Calculated properties

[r²SCAN+U] CuAl2O4 [I41/amd]: D_calc = 4.61 g/cm³, E_hull (compound itself excluded from the hull) = 42 meV atom⁻¹; vs measured: CuAl2O4 (Fd-3m): density = 4532 kg/m³, or 4.532 g/cm³ (293 K)
[DFT-r2SCAN] (NH4)3KSn4F12 [R3]: D_calc = 3.13 g/cm³, E_hull (compound itself excluded from the hull) = 22 meV atom⁻¹, crystal binding energy relative to isolated atoms = 3.70 eV atom⁻¹
[DFT-r2SCAN] LaAcCu4 [C2/m]: D_calc = 7.96 g/cm³, crystal binding energy relative to isolated atoms = 4.02 eV atom⁻¹, DOS at the Fermi level = 0.525 per eV per atom
[r²SCAN+rVV10] CuAlS2 [P3m1]: D_calc = 3.94 g/cm³, E_hull (compound itself excluded from the hull) = 124 meV atom⁻¹, crystal binding energy relative to isolated atoms = 4.35 eV atom⁻¹; vs measured: CuAlS2 (chalcopyrite, I-42d): density = 3.47 g/cm³